Calculated properties

amorphous In-Ga-Zn-O (In:Ga:Zn = 5:1:6), Zn atom (bonded to 4 O; 3.75 Å from the defect) at an O vacancy with one H 2.1 Å away (charge -1; as H on metal; the missing O was bonded to 2 In and 2 Zn; the metals nearest to the vacant site are In at 1.4 Å, Zn at 2.2 Å, Zn at 2.6 Å, Zn at 2.7 Å and In at 2.7 Å) | HSE06 on r²SCAN geometries (remark: such values missed their lab check; a learned potential made the glass; the structure isn't a minimum in HSE06; it may ionize in a larger cell; metals trap two of the electrons, and in HSE06 such forms are almost never as stable as charge +1) | ⁶⁷Zn quadrupole coupling constant (C_Q): 15.5 MHz